{"formula": "MgGa₂SiN₄", "sg": "Pmm2", "xc": "PBEsol", "formation energy [eV per atom]": -0.84}
{"formula": "NiPtAu8", "sg": "P4/m", "xc": "rSCAN", "remark": "doubtful: it includes the strain energy of another functional's geometry", "formation energy [eV per atom]": 0.05}
{"formula": "Mg3BN3", "sg": "P4/mmm", "xc": "PET-OMAD-S (machine-learned potential)", "formation energy [eV per atom]": -0.91}
{"formula": "HgIn₄As₄S", "sg": "R3m", "xc": "mBEEF", "remark": "doubtful: it includes the strain energy of another functional's geometry", "formation energy [eV per atom]": -0.32}
{"formula": "Au2AgGa", "sg": "I4/mmm", "xc": "HSE06", "formation energy [eV per atom]": -0.09}
{"formula": "Fe₂Pd₃Zn", "sg": "P4/mmm", "xc": "LDA", "formation energy [eV per atom]": -0.16}
{"formula": "In₂Ga₂As₃P", "sg": "C2", "xc": "r2SCAN", "formation energy [eV per atom]": -0.42}
{"formula": "MoAl₃", "sg": "P6₃/mmc", "xc": "vdW-DF3-opt2", "formation energy [eV per atom]": -0.13}
{"formula": "MgCd3Te4", "sg": "P3m1", "xc": "r2SCAN", "formation energy [eV per atom]": -0.69}
{"formula": "Ti2NbAl5", "sg": "Pmmm", "xc": "r2SCAN+rVV10", "formation energy [eV per atom]": -0.45}
{"formula": "YGaF6", "sg": "Fm-3m", "xc": "MS-B86bl", "formation energy [eV per atom]": -3.25}
{"formula": "Zn2AuCu", "sg": "P4/mmm", "xc": "HSE06", "remark": "doubtful: it includes the strain energy of another functional's geometry", "formation energy [eV per atom]": -0.18}